{"compound": "Fr5CuSb2", "space_group": "R-3m", "method": "r2SCAN+rVV10", "average Bader volume per Fr atom [Å^3]": 44.5, "average Bader volume per Cu atom [Å^3]": 25.9, "average Bader volume per Sb atom [Å^3]": 57.7}